{"compound": "Fe2 Pt1 Rh1", "space_group": "No. 123", "method": "r2SCAN meta-GGA", "main component Vzz of the EFG tensor at Pt [×10²¹ V/m²]": 8.05, "EFG asymmetry (Pt)": 0.00}
{"compound": "Al6 Ga2 Ir1", "space_group": "No. 189", "method": "r2SCAN meta-GGA", "main component Vzz of the EFG tensor at Ir [×10²¹ V/m²]": 24.2, "EFG asymmetry (Ir)": 0.00, "absolute value of the nuclear quadrupole coupling constant of iridium [MHz]": 477, "maximum iridium nuclear quadrupole resonance (NQR) frequency [MHz]": 239}